formula, symmetry, functional, result
Ti2PdAu, P4/mmm, DFT-r2SCAN, bulk elastic modulus 156 GPa
K2MgCr2O8·2H2O, P-1, DFT-r2SCAN, number of electrons in occupied 3p states per K atom 6.0; centre of gravity of the occupied K 3p states with respect to the top of the valence band -10.68 eV; number of electrons in occupied 3d states per Cr atom 3.9; centre of gravity of the occupied Cr 3d states with respect to the top of the valence band -3.38 eV; number of electrons in occupied 2p states per O atom 4.9; centre of gravity of the occupied O 2p states with respect to the top of the valence band -2.07 eV
Na3Bi2Cl9, P321, DFT-HSE06, computed minimum direct energy gap 4.33 eV; computed band-gap energy (incl. SOC) 2.98 eV; computed direct band gap with SOC 3.09 eV
K3Y2HfS6, C2/m, DFT-r2SCAN, ε2 at 0.5 eV excluding the intraband (Drude) term 1.3; ε2 at 0.75 eV excluding the intraband (Drude) term 0.23; ε2 at 1 eV excluding the intraband (Drude) term 0.03; ε2 at 1.25 eV excluding the intraband (Drude) term 0.06; ε2 at 1.5 eV excluding the intraband (Drude) term 0.17; ε2 at 2 eV excluding the intraband (Drude) term 0.19
C20H34N2NiO4P2S4, P-1, r²SCAN+rVV10, number of electrons in occupied 3p states per S atom 4.6; centre of gravity of the occupied S 3p states with respect to the top of the valence band -2.40 eV
Rb4Hg3F10, I4/mmm, DFT-r2SCAN, atomic volume 19.4 A^3/atom
C30H30N2O16Y2, P-1, r²SCAN+rVV10, average Bader volume of N 11.4 Å3; average Bader volume of H 5.6 Å3; average Bader volume of Y 12.0 Å3; average Bader volume of C 9.2 Å3; average Bader volume of O 16.0 Å3
Mg2AuGa3, Pmm2, DFT-r2SCAN, computed band-gap energy (incl. SOC) 0.00 eV
ammonium hexachloroplatinate, Fm-3m, r²SCAN+rVV10, cohesive energy Ec including the spin-orbit interaction 3.20 eV atom⁻¹
PtCu2Al6, Immm, DFT-r2SCAN, Pt-5d N(EF) per eV per Pt atom 0.15; Cu-3d N(EF) per eV per Cu atom 0.059; Al-3p N(EF) per eV per Al atom 0.34
Sc8Hf, I4/mmm, DFT-r2SCAN, number of electrons in occupied 3d states per Sc atom 1.8; occupied Sc 3d band center relative to the Fermi level -0.86 eV; number of electrons in occupied 5d states per Hf atom 3.3; occupied Hf 5d band center relative to the Fermi level -0.89 eV
Sc4Pb2N, I4/mmm, DFT-r2SCAN, unscreened free-carrier plasma energy ħω_p 2.04 eV; lowest of the three principal unscreened plasma energies 1.89 eV; lowest plasmon energy 14.55 eV; fraction of incident sunlight absorbed by an opaque specimen 53 %; visible light transmission (VLT) through a 10 nm film 28 %; hyperbolic bandwidth 0.00 eV
SrAu2ZnGa, I-4m2, DFT-r2SCAN, shortest Au–Ga bond length 2.61 Å; shortest Au–Zn bond length 2.61 Å; shortest Sr–Au bond length 3.39 Å
Sr6Au5, Immm, DFT-r2SCAN, shortest Sr–Au bond length 3.27 Å
SrCa7Mn7TiO24, R3m, r²SCAN+U, effective density of states for holes at room temperature 1.7e+20 per cm³; energy separation to the next valence band of the same spin 0.00 eV; energy separation between the spin-up and spin-down valence-band maxima 0.05 eV
Rb2ReCl4F2, C2/m, r²SCAN+rVV10, magnetic moment 0.00 μ_B/atom